Calculated properties

crystal, case, method, remark, Br displacement from the ideal lattice site [angstrom]
diamond-cubic Ge, "substitutional Br impurity (BrGe), charge state +1", r2SCAN, "rough, as its electronic state depends on the k-points", 0.14